{"compound": "O6Sc3V", "space_group": "R3", "method": "r2SCAN", "lattice constant a [Å]": 5.272, "lattice constant c [Å]": 14.12, "density [g/cm³]": 4.131, "mean distance to the nearest neighbour [Å]": 2.040}
{"compound": "BaCaGeS4", "space_group": "P21/m", "system": "-1% uniaxial strain along [100]", "method": "r2SCAN", "lattice constant a [Å]": 6.587, "lattice constant b [Å]": 6.769, "lattice constant c [Å]": 8.424, "density [g/cm³]": 3.512, "mean distance to the nearest neighbour [Å]": 2.416, "shortest distance from Ca to its first shell of neighbours [Å]": 2.838}
{"compound": "Co2Ni2RuSi10", "space_group": "R3m", "system": "+1.2% uniaxial strain along [0001]", "method": "r2SCAN", "lattice constant a [Å]": 3.765, "lattice constant c [Å]": 48.23, "density [g/cm³]": 5.194, "mean distance to the nearest neighbour [Å]": 2.307, "shortest distance from Ru to its first shell of neighbours [Å]": 2.399, "longest distance from Ru to its first shell of neighbours [Å]": 2.559}
{"compound": "Nb2Fe3Co", "space_group": "P63/mmc", "system": "at 4 GPa", "method": "PBEsol", "lattice constant a [Å]": 4.660, "lattice constant c [Å]": 7.758, "density [g/cm³]": 9.386, "mean distance to the nearest neighbour [Å]": 2.452, "shortest distance from Co to its first shell of neighbours [Å]": 2.373, "longest distance from Co to its first shell of neighbours [Å]": 2.373}
{"compound": "C2H6Br5SeTa", "space_group": "Cmc21", "method": "r2SCAN+D3(BJ)", "lattice constant a [Å]": 8.459, "lattice constant b [Å]": 12.28, "lattice constant c [Å]": 11.45, "density [g/cm³]": 3.850, "mean distance to the nearest neighbour [Å]": 1.699, "shortest distance from H to its first shell of neighbours [Å]": 1.085}
{"compound": "LaIrSbO6", "space_group": "P312", "system": "-4.5% biaxial strain in the (0001) plane", "method": "r2SCAN", "lattice constant a [Å]": 5.065, "lattice constant c [Å]": 5.467, "density [g/cm³]": 7.503, "mean distance to the nearest neighbour [Å]": 2.030, "shortest distance from Sb to its first shell of neighbours [Å]": 1.979, "longest distance from Sb to its first shell of neighbours [Å]": 1.979}
{"compound": "Ti2Ta3V3", "space_group": "Immm", "method": "r2SCAN", "lattice constant a [Å]": 3.174, "lattice constant b [Å]": 4.449, "lattice constant c [Å]": 18.22, "density [g/cm³]": 10.21, "mean distance to the nearest neighbour [Å]": 2.702, "shortest distance from V to its first shell of neighbours [Å]": 2.682}
{"compound": "Ge4Zn2O4Br3Cl", "space_group": "P1", "system": "at 2 GPa", "method": "r2SCAN+rVV10", "lattice constant a [Å]": 6.014, "lattice constant b [Å]": 6.487, "lattice constant c [Å]": 6.959, "density [g/cm³]": 5.178, "mean distance to the nearest neighbour [Å]": 2.140, "shortest distance from Cl to its first shell of neighbours [Å]": 2.439}
{"compound": "cubic perovskite NbO3Sr", "system": "at 10 GPa", "method": "r2SCAN", "lattice constant a [Å]": 3.975, "density [g/cm³]": 6.043, "mean distance to the nearest neighbour [Å]": 2.152, "shortest distance from O to its first shell of neighbours [Å]": 1.987, "longest distance from O to its first shell of neighbours [Å]": 1.987, "change in volume [%]": -4.653, "expt.": "NbO3Sr (cubic perovskite, Pm-3m) at ambient pressure: a = 4.023 Å"}
{"compound": "Co9HfZr2", "space_group": "R-3m", "system": "+2% biaxial strain in the (0001) plane", "method": "r2SCAN", "lattice constant a [Å]": 4.819, "lattice constant c [Å]": 23.17, "density [g/cm³]": 9.528, "mean distance to the nearest neighbour [Å]": 2.454, "shortest distance from Hf to its first shell of neighbours [Å]": 2.783, "longest distance from Hf to its first shell of neighbours [Å]": 3.205}
{"compound": "Al2CoCu", "space_group": "I4/mmm", "system": "-1% uniaxial strain along [110]", "method": "r2SCAN", "lattice constant a [Å]": 4.025, "lattice constant c [Å]": 11.85, "density [g/cm³]": 6.107, "mean distance to the nearest neighbour [Å]": 2.463, "shortest distance from Al to its first shell of neighbours [Å]": 2.453, "longest distance from Al to its first shell of neighbours [Å]": 2.962}
{"compound": "Al6SeTe7", "space_group": "Pm", "system": "at 1.5 GPa", "method": "r2SCAN+D3(BJ)", "lattice constant a [Å]": 6.910, "lattice constant b [Å]": 3.930, "lattice constant c [Å]": 13.23, "density [g/cm³]": 5.328, "mean distance to the nearest neighbour [Å]": 2.661, "shortest distance from Al to its first shell of neighbours [Å]": 2.542}
{"compound": "Nb4Al3", "space_group": "I4/mmm", "method": "r2SCAN", "lattice constant a [Å]": 3.431, "lattice constant c [Å]": 20.66, "density [g/cm³]": 6.182, "mean distance to the nearest neighbour [Å]": 2.802}
{"compound": "Pt3Ni3GeSi2", "space_group": "I-4m2", "system": "at 2 GPa", "method": "r2SCAN", "lattice constant a [Å]": 3.782, "lattice constant c [Å]": 17.87, "density [g/cm³]": 11.56, "mean distance to the nearest neighbour [Å]": 2.374, "shortest distance from Ni to its first shell of neighbours [Å]": 2.343, "longest distance from Ni to its first shell of neighbours [Å]": 2.840}
{"compound": "FeMgPd6", "space_group": "P4/mmm", "system": "-2% biaxial strain in the (001) plane", "method": "PBEsol", "lattice constant a [Å]": 3.788, "lattice constant c [Å]": 7.918, "density [g/cm³]": 10.50, "mean distance to the nearest neighbour [Å]": 2.679, "shortest distance from Pd to its first shell of neighbours [Å]": 2.679, "longest distance from Pd to its first shell of neighbours [Å]": 2.787}
{"compound": "GaAl2B2Sb5", "space_group": "R3m", "system": "at 2 GPa", "method": "r2SCAN", "lattice constant a [Å]": 4.063, "lattice constant c [Å]": 101.1, "density [g/cm³]": 5.197, "mean distance to the nearest neighbour [Å]": 2.435, "shortest distance from B to its first shell of neighbours [Å]": 2.263, "longest distance from B to its first shell of neighbours [Å]": 2.442}